- pristine p(2×2)-reconstructed Si$_{0.5}$Ge$_{0.5}$(100) slab with tilted dimers after H adsorption at 9.8 per nm², removal of one surface atom as GeH2(g), 1.23 nm^2 surface supercell: HSE06//r²SCAN+rVV10 (remark: not checked against measurements; a rebuilt layer, which a real surface needn't reach; an upper bound; one random arrangement of the alloy) removal energy (at the easiest site found, with any ligands taken from the surface) 3.69 eV
- bare Si(111), with adatoms and rest atoms (2×2), Si atom (in C3H9Si; bonded to 3 C, and to Si of the surface) of reacted SiMe3Cl (split into C3H9Si (on Si) and Cl (on Si)), areal coverage of 0.65 per square nanometer: PBEsol ΔSCF on r²SCAN+rVV10 geometries (remark: not checked against measurements; the real surface's full reconstruction is left out; other products may be lower) core-level Si 2p3/2 binding-energy shift (relative to Si bonded to 3 C and Cl in gaseous SiMe3Cl) -2.26 eV
- clean ($\bar{1}$11) face of HfO$_{2}$ in the monoclinic phase, N atom (in C4H13N2Si; bonded to 2 C and Si, and to Hf of the surface; one of 2 alike) of the adsorbed product of the step SiH(NMe2)3 → SiH(NMe2)2* + NMe2*, areal coverage of 0.76 per square nanometer: r²SCAN ΔSCF on r²SCAN+rVV10 geometries (remark: its lab check passed, but had no case like this; the product may have lower forms) core-level N 1s binding energy (from the vacuum level of the adsorbate-free surface, calibrated to one measured line) 404.95 eV
- conversion of the ring species cyclo[CCH$_{2}$CH$_{2}$CHCCHCH$_{2}$CH]* to cyclo[CCHCH$_{2}$CHCCHCH$_{2}$CH]* with release of H* onto Pt(111): harmonic transition-state theory on rev-vdW-DF2 (remark: this method missed its lab check on barriers) log10 of the forward rate constant in s⁻¹ (200 °C) 6.0, log10 of the forward rate constant in s⁻¹ (300 °C) 7.3, log10 of the forward rate constant in s⁻¹ (400 °C) 8.2, log10 of the backward rate constant in s⁻¹ (300 °C, per site at unit coverages) 5.3
- amorphous In-Ga oxide (In:Ga = 2:1), O atom (bonded to 3 In and 1 Ga; 2.56 Å from the defect) at an O vacancy holding one H (charge +1; as H on metal; the missing O was bonded to 4 In; nearest metals In at 2.2 Å, In at 2.2 Å, In at 2.5 Å, In at 2.6 Å and Ga at 3.6 Å): HSE06 on r²SCAN geometries (remark: such values missed their lab check; a learned potential made the glass; the sign means little, as η is near 1) quadrupole coupling C_Q of ¹⁷O 2.01 MHz
- dissociation of adsorbed CH$_{3}$CH$_{2}$I into adsorbed C$_{2}$H$_{5}$ and I on CH$_{2}$CHCH$_{2}$-precovered Mo(110) (2.7 CH$_{2}$CHCH$_{2}$ per nm²), cell cross-section 1.12 nm^2: rev-vdW-DF2 (remark: not checked against measurements) reaction energy (each species adsorbed separately) -2.00 eV
- Ir(111), with a quarter layer of O in fcc hollows (2×2), after adsorbing 15.7 F per nm², removal of one surface atom as IrF3(g), 1.02 nm² cell: RPBE//r²SCAN+rVV10 (remark: not checked against measurements; a rebuilt layer, which a real surface needn't reach; an upper bound) removal energy (at the easiest site found, with any ligands taken from the surface) 2.61 eV
- amorphous In-Ga-Zn oxide (In:Ga:Zn = 5:1:6), In atom (bonded to 5 O at 2.03 to 2.25 Å), defect-free, quenched sample 6: HSE06 on r²SCAN geometries (remark: such values missed their lab check, which had only other elements; a learned potential made the glass) quadrupole coupling C_Q of ¹¹⁵In -218 MHz
- LaCl$_{3}$(s) [P63/m], etch reaction LaCl3(s) + en(g) → LaCl3(en)(g) (en = ethylenediamine): r²SCAN+rVV10 overall reaction energy per atom removed 1.37 eV
- gas-phase dissociative electron attachment e⁻ + ScH(OiPr)2 → ScH(OiPr)⁻ + OiPr: B2GP-PLYP-D3(BJ)//ωB97X-D3(BJ) (remark: not checked against measurements) thermochemical threshold energy at 0 K 4.61 eV
- Cd1 Te1, vacancy-mediated P diffusion on the Te sublattice, path: the lowest for long-range travel, charge +1: r2SCAN (remark: not checked against measurements) lowest principal value of the saddle's elastic dipole less the ground state's orientation average (positive if it expands the crystal) -10.6 eV, middle principal value of the saddle's elastic dipole less the ground state's orientation average (positive if it expands the crystal) -9.0 eV, highest principal value of the saddle's elastic dipole less the ground state's orientation average (positive if it expands the crystal) -1.2 eV
- amorphous ternary oxide containing indium and zinc in a mole ratio of 1 to 5, Zn atom (bonded to 4 O; 3.22 Å from the defect) at an O vacancy holding one H (charge +1; as H on metal; the missing O was bonded to 1 In and 3 Zn; nearest metals Zn at 2.0 Å, Zn at 2.2 Å, In at 2.6 Å, Zn at 2.7 Å and Zn at 3.2 Å): r2SCAN (remark: such values missed their lab check; a learned potential made the glass) quadrupole coupling C_Q of ⁶⁷Zn 16.6 MHz, field-gradient asymmetry η 0.68
- a-SiO$_{2}$ capped with 2.1 trimethylsiloxy and 2.1 OH groups per nm², surface O atom (bonded to H and Si, and to Hf of the adsorbate; donating an H bond to O; 2.8 Å below the adsorbate-free surface's top heavy atom; one of 2 alike) beside intact adsorbed HfCl4, areal coverage of 0.69 per square nanometer: HSE06 ΔSCF on r²SCAN+rVV10 geometries (remark: its lab check passed, but had no case like this; one small patch, and a learned potential made the glass; the surface is metastable, as it has a lower form) core-level O 1s binding energy (from the vacuum level of the adsorbate-free surface, calibrated to one measured line) 538.20 eV, core-level O 1s binding-energy shift (relative to the substrate's own line) 0.66 eV
- aqueous redox couple [WO$_{2}$Cl$_{2}$(OH)(H$_{2}$O)]⁻/[WOCl$_{2}$(OH)$_{2}$(H$_{2}$O)]⁻, written as [WO$_{2}$Cl$_{2}$(OH)(H$_{2}$O)]⁻ + H⁺ + e⁻ ⇌ [WOCl$_{2}$(OH)$_{2}$(H$_{2}$O)]⁻: r²SCAN-D4/SMD//B3LYP-D4 with no outer waters (remark: the same calculation in ωB97M-V/SMD missed its lab check; the method's mean absolute error on like measurements is 0.26 V) standard reduction potential vs SHE -0.46 V
- one Sc atom on free-standing monolayer 1T-HfSe2 with two Se vacancies, one in each face and as close as they can be: rev-vdW-DF2 on r²SCAN+rVV10 geometries (remark: the same calculation in r2SCAN+rVV10 missed its lab check; may not be converged; the empty opening is metastable) energy relative to the free atom (at the transition state for passing through) -3.02 eV, energy relative to an adatom on the pristine sheet (at the transition state for passing through) 1.13 eV
- the reaction MoO2Cl2* + Si* → MoO2Cl* + SiCl* on Si-terminated Mo3Si(110) precovered with 8.9 Si per nm², 1.35 nm² cell: r²SCAN+rVV10//rev-vdW-DF2 (remark: the same calculation in rev-vdW-DF2 missed its lab check on clean surfaces' barriers; an adsorbed state may be short-lived; the surface itself rearranges; the layer rearranges into a higher form than its reference, and a lower one may exist; a lower path, on which other bonds change too, may exist; further bonds break past the saddle) activation barrier from the separately adsorbed reactants 0.87 eV